Formula & Symmetry & Case & Functional & Remark & Result \\
\hline
In$_5$AlP$_4$Sb$_2$ & Cm, No. 8 & under uniaxial strain of -1% in the [010] direction & DFT (PBEsol) & - & average volume per atom 27 Å3/atom \\
MoReS$_4$ & P2$_1$/m, No. 11 & - & PET-OMAD-S (machine-learned potential) & doubtful: it includes the strain energy of another functional's geometry & enthalpy of formation -0.7 eV/atom \\